First-principles data

* rhombohedral W2CoPtSi2 (R-3m): HSE formation energy 0.4 eV per atom